DFT results

crystal  symmetry  functional  result
(01-13) trigonal SrBaGe4 surface  P-3m1, trigonal  r2SCAN  work function Φ 2.88 eV
(11-20) trigonal Sn2GaSb surface  P3m1, trigonal  r2SCAN+rVV10  surface energy per unit area 0.61 J m⁻²